Simulation summary

r2SCAN predicts that Br6CdCs2Pd in Fm-3m has an enthalpy of formation of -1.3 eV atom⁻¹.
r²SCAN+U gives MnO3V in Cc (remark: the magnetic order is undecided) a net spin moment of 0.2 μ_B/atom.
vdW-DF-cx predicts that Se2Te in P-3m1 has a computed ΔE (lowest direct gap − fundamental gap, free-standing 1L) of 0.53 eV, a monolayer ionization potential of 5.61 eV, a vacuum-level shift from one side of a freestanding layer to the other of 0.00 eV, a computed bulk-to-monolayer band-gap widening of 0.54 eV and a total magnetic moment per area of an isolated single layer of 0 μB per nm².
r2SCAN predicts that GaLaN2 in I-42d has a net spin moment of 0.0 μ_B/atom.